Computed values

WC run on CuInSe2 (space group P-4m2), (001) plane strained biaxially by -1% finished: elastic strain energy = 1.096 meV/atom, mean in-plane stress σ∥ (positive = tensile) = -0.656 GPa